| compound | space group | functional | result |
|---|---|---|---|
| La2YMg9 | R-3m | r2SCAN | imaginary part of the dielectric constant due to interband transitions at 0.5 eV 98; imaginary part of the dielectric constant due to interband transitions at 0.75 eV 55; imaginary part of the dielectric constant due to interband transitions at 1 eV 36; imaginary part of the dielectric constant due to interband transitions at 1.25 eV 25; imaginary part of the dielectric constant due to interband transitions at 1.5 eV 22; imaginary part of the dielectric constant due to interband transitions at 2 eV 18 |
| hexagonal Zr6RhP2 | P-62m, no. 189 | r2SCAN | imaginary part of the dielectric constant due to interband transitions at 3 eV 13; imaginary part of the dielectric constant due to interband transitions at 5 eV 11 |
| tetragonal TiPd5Al | P4/mmm, no. 123 | r2SCAN | imaginary part of the dielectric constant due to interband transitions at 0.5 eV 3.6; imaginary part of the dielectric constant due to interband transitions at 0.75 eV 10; imaginary part of the dielectric constant due to interband transitions at 1 eV 13; imaginary part of the dielectric constant due to interband transitions at 1.25 eV 20; imaginary part of the dielectric constant due to interband transitions at 1.5 eV 29; imaginary part of the dielectric constant due to interband transitions at 2 eV 42 |
| monoclinic Mo2Cr3C2 | C2/m, no. 12 | r2SCAN | imaginary part of the dielectric constant due to interband transitions at 0.5 eV 100; imaginary part of the dielectric constant due to interband transitions at 0.75 eV 71; imaginary part of the dielectric constant due to interband transitions at 1 eV 52; imaginary part of the dielectric constant due to interband transitions at 1.25 eV 43; imaginary part of the dielectric constant due to interband transitions at 1.5 eV 39; imaginary part of the dielectric constant due to interband transitions at 2 eV 33 |
| cubic IrPdCuSn | F-43m, no. 216 | r2SCAN | imaginary part of the dielectric constant due to interband transitions at 0.5 eV 40; imaginary part of the dielectric constant due to interband transitions at 0.75 eV 27; imaginary part of the dielectric constant due to interband transitions at 1 eV 15; imaginary part of the dielectric constant due to interband transitions at 1.25 eV 18; imaginary part of the dielectric constant due to interband transitions at 1.5 eV 17; imaginary part of the dielectric constant due to interband transitions at 2 eV 12 |
| tetragonal SrCaLa2Rh | P4/mmm, no. 123 | r2SCAN | imaginary part of the dielectric constant due to interband transitions at 0.5 eV 44; imaginary part of the dielectric constant due to interband transitions at 0.75 eV 43; imaginary part of the dielectric constant due to interband transitions at 1 eV 25; imaginary part of the dielectric constant due to interband transitions at 1.25 eV 19; imaginary part of the dielectric constant due to interband transitions at 1.5 eV 17; imaginary part of the dielectric constant due to interband transitions at 2 eV 15 |
| orthorhombic Y5In2Si2 | Cmce, no. 64 | r2SCAN | imaginary part of the dielectric constant due to interband transitions at 0.5 eV 65; imaginary part of the dielectric constant due to interband transitions at 0.75 eV 34; imaginary part of the dielectric constant due to interband transitions at 1 eV 24; imaginary part of the dielectric constant due to interband transitions at 1.25 eV 20; imaginary part of the dielectric constant due to interband transitions at 1.5 eV 17; imaginary part of the dielectric constant due to interband transitions at 2 eV 14 |
| orthorhombic Co3Rh | Pmm2, no. 25 | r2SCAN | imaginary part of the dielectric constant due to interband transitions at 3 eV 17; imaginary part of the dielectric constant due to interband transitions at 5 eV 5.6 |
| La2CoGaSn | P4/mmm | r2SCAN | imaginary part of the dielectric constant due to interband transitions at 3 eV 14; imaginary part of the dielectric constant due to interband transitions at 5 eV 8.3 |
| NbV2Ru | P4/mmm | r2SCAN | imaginary part of the dielectric constant due to interband transitions at 3 eV 24; imaginary part of the dielectric constant due to interband transitions at 5 eV 11 |
| tetragonal La2TiIr4Ge3 | P-4m2, no. 115 | r2SCAN | imaginary part of the dielectric constant due to interband transitions at 3 eV 17; imaginary part of the dielectric constant due to interband transitions at 5 eV 10 |
| AlB2-type DyGa2 | - | r2SCAN | imaginary part of the dielectric constant due to interband transitions at 3 eV 14; imaginary part of the dielectric constant due to interband transitions at 5 eV 10 |